Computed values

Mo₂As₃ (space group P2₁/m, No. 11) by HSE06 (remark: doubtful: it includes the strain energy of another functional's geometry) → heat of formation -0.27 eV/atom
HfZr5B3N2 (space group Cm) by MS-B86bl (remark: doubtful: it includes the strain energy of another functional's geometry) → heat of formation -0.94 eV/atom
InSbSSe₂ (space group P3m1, No. 156) by PET-OMat-S+D3(BJ) (machine-learned potential) → heat of formation -0.44 eV/atom
YAgIn5 (space group P4/mmm) by LDA (remark: doubtful: it includes the strain energy of another functional's geometry) → heat of formation -0.26 eV/atom